DFT results

* intermetallic Sc3MgPt2 [Pmc21, #26], (010) slab: r²SCAN surface energy 1.12 J/m2
* Be8Cd7PbGe16P32 [I-4], (211) surface: r²SCAN surface energy 0.71 J/m2